{"compound": "rhombohedral GeSiC2", "space_group": "R3m", "system": "(11-20) plane strained biaxially by -3.6%, remaining dimensions unchanged", "method": "GFN1-xTB (tight binding)", "strain energy per atom [meV/atom]": 48.48, "mean biaxial stress (tension positive) [GPa]": -19.14}
{"compound": "fcc iridium", "space_group": "Fm-3m", "system": "+5.4% [001]/[110] shear strain", "method": "GFN1-xTB (tight binding)", "strain energy per atom [meV/atom]": 18.90, "shearing stress [GPa]": 6.643}
{"compound": "α-germanium monotelluride", "space_group": "R3m", "system": "+3% biaxial strain parallel to (11-20)", "method": "RPBE", "strain energy per atom [meV/atom]": 7.963, "mean biaxial stress (tension positive) [GPa]": 1.363}
{"compound": "tetragonal beryllium sulphate (BeSO4)", "space_group": "I-4", "system": "-2.4% biaxial strain parallel to (001)", "method": "DFT-LDA", "strain energy per atom [meV/atom]": 2.593, "mean biaxial stress (tension positive) [GPa]": -1.093}
{"compound": "tetragonal SnSi3", "space_group": "P-4m2", "system": "-0.75% biaxial strain parallel to (001)", "method": "optB88-vdW", "strain energy per atom [meV/atom]": 1.083, "mean biaxial stress (tension positive) [GPa]": -0.944}
{"compound": "trigonal Al3NP2", "space_group": "P3m1", "system": "+1.6% biaxial strain parallel to (11-20)", "method": "r2SCAN meta-GGA", "strain energy per atom [meV/atom]": 5.737, "mean biaxial stress (tension positive) [GPa]": 3.308}
{"compound": "antifluorite rubidium sulphide", "space_group": "Fm-3m", "system": "-1.2% biaxial strain parallel to (110)", "method": "GGA-PBEsol", "strain energy per atom [meV/atom]": 1.354, "mean biaxial stress (tension positive) [GPa]": -0.366}
{"compound": "hexagonal diamond Si", "space_group": "P63/mmc", "system": "+2% biaxial strain in the (0001) plane", "method": "PW91", "strain energy per atom [meV/atom]": 10.84, "mean biaxial stress (tension positive) [GPa]": 3.964}
{"compound": "trigonal SrGaSnH", "space_group": "P3m1", "system": "uniaxial strain ∥ [0001]: +4.5%, transverse dimensions constant", "method": "GGA-PBEsol", "strain energy per atom [meV/atom]": 6.636, "stress along the uniaxial loading direction (positive for tension) [GPa]": 2.195}
{"compound": "rhombohedral AlBAs2", "space_group": "R3m", "system": "-1.5% biaxial strain parallel to (0001)", "method": "PET-OMAD-S (machine-learned potential)", "strain energy per atom [meV/atom]": 4.508, "mean biaxial stress (tension positive) [GPa]": -2.720}
{"compound": "trigonal HfSiC2", "space_group": "P3m1", "system": "uniaxial strain ε = +2% along [1-100]", "method": "GGA-PBEsol", "strain energy per atom [meV/atom]": 3.032, "stress along the uniaxial loading direction (positive for tension) [GPa]": 3.940}
{"compound": "B1 lead(II) sulfide", "system": "+3% biaxial strain parallel to (001)", "method": "GGA-PBEsol", "strain energy per atom [meV/atom]": 20.35, "mean biaxial stress (tension positive) [GPa]": 3.954}